r2SCAN+rVV10 on rev-vdW-DF2 geometries gives an ordered monolayer of the carboxylic acid C11H5F17O2 (R-COOH → RCOO* + ½ H2, R = 1H,1H,2H,2H-perfluorodecyl) on clean Ti(0001) (molecules packed at 2.69 per nm², 1 to a cell) (remark: not checked against measurements; r2SCAN+rVV10's magnetism here may be an artefact; a carboxylate has bent over, and binds through its carbon too; without spin, though the layer may be magnetic) a reaction energy per molecule (from the uncoated surface and the gas, negative if favourable) of -6.30 eV.
r2SCAN molecular dynamics gives one impact of a neutral 25 eV Ar atom on β-Si3N4(0001) with 6.0 Si-H and 6.0 NH per nm² (incident along the normal, on a line that passes 0.10 Å from H 0.6 Å above the top and 0.53 Å from N 0.2 Å below the top, slab at 0 K) (remark: one trajectory, not a mean) a kinetic energy of the atoms that stay (at the run's end, after 290 fs) of 3.64 eV, a gain in potential energy (at the run's end, after 290 fs) of 5.16 eV and an energy carried off by the damping that stands for the surrounding solid (at the run's end, after 290 fs) of 12.21 eV.
CCSD(T)//ωB97X-D3(BJ) predicts that the gas-phase protolysis Ni(CH2CHCH2)2 + HI → Ni(CH2CHCH2)I + CH3CHCH2 (remark: the same calculation in ωB97M-V missed its lab check on activation energies; a large T1 diagnostic; its basis overbinds saddles with such heavy atoms, so the barrier is probably too low) has an activation enthalpy at 298 K (from separated reactants, singlet path) of -5.3 kJ/mol.
harmonic transition-state theory on RPBE//rev-vdW-DF2 predicts that the reaction CH3CH(CH2)NC(CH3)NC(CH3)CH3* → CH3C(CH3)NC(CH3)NCH(CH2)CH2* + H* on Al-terminated NiAl(100) has a log10 of the forward rate constant in s⁻¹ (200 °C) of 0.1, a log10 of the forward rate constant in s⁻¹ (300 °C) of 2.3, a log10 of the forward rate constant in s⁻¹ (400 °C) of 3.8 and a log10 of the backward rate constant in s⁻¹ (300 °C, per site at unit coverages) of -2.1.
r2SCAN ΔSCF on r2SCAN+rVV10 geometries predicts that a surface O atom (bonded to H and 3 La, and to Hf of the adsorbate; donating an H bond to N; 0.2 Å below the adsorbate-free surface's top heavy atom) beside the adsorbed product of the step O-Hf(NEtMe)3* + H2O → O-Hf(NEtMe)2(OH)* + HNEtMe (earlier: Hf(NEtMe)4 binds at O-H and loses NEtMe as HNEtMe) on hydroxylated hexagonal La2O3(0001) (10.0 OH/nm²) (coverage 0.83 × 10¹⁴ cm⁻²) (remark: its lab check passed, but had no case like this; one of several forms of this termination; the surface is metastable, as it has a lower form; the substrate's O line converged slowly; the product may have lower forms; a little less sure, as it converged slowly) has a core-level O 1s binding-energy shift (relative to the substrate's own line) of 1.85 eV and a final-state (screening) part of the O 1s shift (relative to the substrate's own line) of 1.01 eV.
HSE06 ΔSCF on r2SCAN+rVV10 geometries gives a C atom (in C12H15HfO; bonded to 3 H and C; one of 2 alike) of the adsorbed product of the step O-Hf(MeCp)2(OMe)* + H2O → O-Hf(MeCp)2(OH)* + MeOH (earlier: Hf(MeCp)2Me(OMe) binds at O-H and loses Me as CH4) on OH-terminated α-cristobalite SiO2(101) bearing 4.9 single Si–OH groups per square nanometer (coverage 0.61 × 10¹⁴ cm⁻²) (remark: not checked against measurements; the product may have lower forms) a core-level C 1s binding-energy shift (relative to C bonded to 3 H and C in gaseous Hf(MeCp)2Me(OMe)) of 0.21 eV.
RPBE predicts that cubic CaO (calcium oxide) [Fm-3m] (fully relaxed (110)[1-10] shear deformation) (remark: the same calculation in r2SCAN missed its lab check; in r2SCAN an instability sets in before the peak) has an ideal shear strength (first peak of the true stress) of 8.39 GPa.
DFT (PBEsol) gives Al_Si at the coincidence-site interface between C54 TiSi2(001) and WC-structure TaN(0001) terminated by Ta (one solute per 1.38 nm² of interface, 7:19 surface-cell match, rotation angle 4.2°, TaN under -1.2% and -1.8% in-plane strain, a shortest, c longest) (remark: the same calculation in r2SCAN missed its lab check; an idealized interface, with no sites tried inside the TaN; the conductor would break within itself first) a Rice-Wang change in the work of separation per solute atom (negative if embrittling) (solute on the TaN fracture surface) of 0.43 eV.